Simulation summary

r2SCAN meta-GGA gives Sr$_{2}$Ti$_{2}$O$_{5}$ in No. 74 a ΔH$_{f}$ of -3.17 eV per atom.
r2SCAN+rVV10 predicts that RbLiPbS2 in C2/m has a ΔH$_{f}$ of -1.10 eV per atom.